vertical HfS3/BiOI heterostructure of monolayers by r2SCAN+rVV10 → interlayer dipole step -0.002 eV
TaP(001)/CaMoO4(001) interface by r2SCAN+rVV10 → dipole potential step across the interface 0.37 eV
Pd7Se4(100)/BaSe3(001) interface by r2SCAN+rVV10 → dipole potential step across the interface -0.28 eV
SiGe(110)/HgCdTe2(100) [zincblende (110)] interface by r2SCAN+rVV10 → dipole potential step across the interface 0.45 eV
P-4m2 AlInAs2(001) [zincblende (100)] on I-42d MgSiAs2(001), fit 2 by r2SCAN+rVV10 → potential energy step across the interfacial dipole layer 0.25 eV
P6/mmm LaZn5(10-10) on P-62m CaAgAs(10-10) by r2SCAN+rVV10 → dipole potential step across the interface 0.32 eV
NbAs(001)/RuSb2(101) interface by r2SCAN+rVV10 → dipole potential step across the interface -0.05 eV
MgSiAs2(001)/AlInP2(001) [zincblende (100)] interface, lattice match 3 by r2SCAN+rVV10 → potential energy step across the interfacial dipole layer -0.29 eV
GeS(100)/MgB4(100) interface by r2SCAN+rVV10 → dipole potential step across the interface 0.92 eV
CdCN2(01-12)/PdSe(110) interface by r2SCAN+rVV10 → dipole potential step across the interface -0.38 eV
Ti2AlN(0001)/GaAsO4(01-12) interface by r2SCAN+rVV10 → dipole potential step across the interface 0.01 eV
vertical BiBrTe/In2Se3-tet heterostructure of monolayers by r2SCAN+rVV10 → interlayer dipole step -0.019 eV